Simulation summary

crystal; symmetry; case; method; remark; result
Bi2WO6; Pca2_1, no. 29; Sn_{Bi}, on the 4a site, fractional coordinates 0.02, 0.08, 0; r2SCAN with HSE06 band edges; -; "(-1/+1) transition level above the valence band 2.37 eV; (-1/+1) transition level below the conduction band 0.99 eV"
alpha-quartz SiO2; P3_221, no. 154; Sb_{Si}; HSE; -; "(0/+1) donor level above the valence band 3.56 eV; (0/+1) donor level below the conduction band 4.25 eV; (-1/0) acceptor level above the valence band 4.13 eV; (-1/0) acceptor level below the conduction band 3.68 eV"
MoO3; Pna21; F on O's site, site 4a at 0.2 0.29 0.46; DD-RSH-CAM; further charges may be stable; "(0/+1) donor level above the valence band 3.22 eV; (0/+1) donor level below the conduction band 0.68 eV"
baddeleyite (ZrO2); -; Ru_{i}; DD-RSH-CAM; further charges may be stable; "(0/+1) donor level above the valence band 4.57 eV; (0/+1) donor level below the conduction band 1.70 eV; (-2/0) transition level above the valence band 5.45 eV; (-2/0) transition level below the conduction band 0.82 eV"
hexagonal antiperovskite Ba3SbN; -; O_{Sb}; r2SCAN+rVV10 with HSE06 band edges; -; "(0/+1) donor level above the valence band 0.67 eV; (0/+1) donor level below the conduction band 0.76 eV"
double perovskite La2ZnPtO6; -; Fe_{Zn}; r2SCAN with HSE06 band edges; further charges may be stable; "(0/+1) donor level above the valence band 2.15 eV; (0/+1) donor level below the conduction band 1.19 eV; (-2/0) transition level above the valence band 2.88 eV; (-2/0) transition level below the conduction band 0.47 eV"
MgCd7Te8; F-43m, no. 216; Dy_{Cd}, 4b site (0.5, 0.5, 0.5); r2SCAN+rVV10 with HSE06 band edges; 4f levels left out; "(0/+1) donor level above the valence band 1.74 eV; (0/+1) donor level below the conduction band 0.02 eV"
RbDyO2; R-3m, no. 166; Dy_{i}; r2SCAN with HSE06 band edges; "further charges may be stable; 4f levels left out"; "(+1/+3) transition level above the valence band 3.75 eV; (+1/+3) transition level below the conduction band 1.33 eV"
CdGeAsP; I2_12_12_1, no. 24; Li_{Cd}; HSE; -; "(-1/0) acceptor level above the valence band 0.02 eV; (-1/0) acceptor level below the conduction band 1.03 eV"
Mg2SnSiP4; I-4; Mg vacancy, site 2c at 0 0.5 0.25; HSE; further charges may be stable; "(+2/+4) transition level above the valence band 0.11 eV; (+2/+4) transition level below the conduction band 2.24 eV; (-1/+2) transition level above the valence band 0.87 eV; (-1/+2) transition level below the conduction band 1.48 eV; (-2/-1) double acceptor level above the valence band 1.06 eV; (-2/-1) double acceptor level below the conduction band 1.28 eV"
CuNbS3; Pnma, no. 62; F_{S}, crystallographic site 4c, frac. coords. [0.42, 0.25, 0.67]; HSE; further charges may be stable; "(0/+1) donor level above the valence band 0.60 eV; (0/+1) donor level below the conduction band 0.41 eV"
MgHg3Te4; P-43m; F on Te's site; r2SCAN+rVV10 with HSE06 band edges; -; "(0/+1) donor level above the valence band 0.76 eV; (0/+1) donor level below the conduction band 0.00 eV"
Ba4Zr3O10; I4/mmm, no. 139; F_{O}, atomic position 4e: 0, 0, 0.21; r2SCAN with HSE06 band edges; further charges may be stable; "(0/+1) donor level above the valence band 4.68 eV; (0/+1) donor level below the conduction band 0.00 eV"
CaF2; Fm-3m; Na on Ca's site next to a vacancy of Ca; HSE; "the host may rearrange around Na_Ca–v_Ca(0); the host may rearrange around Na_Ca–v_Ca(-1)"; "(-1/0) acceptor level above the valence band 1.43 eV; (-1/0) acceptor level below the conduction band 8.02 eV"
YPSe3S; P-1, no. 2; F_{S}; r2SCAN+rVV10 with HSE06 band edges; -; "(-1/0) acceptor level above the valence band 1.18 eV; (-1/0) acceptor level below the conduction band 0.97 eV"
cubic In2O3; -; Mo_{In}–H_{i} complex; r²SCAN; -; "(+3/+4) transition level above the valence band 0.78 eV; (+2/+3) triple donor level above the valence band 1.39 eV"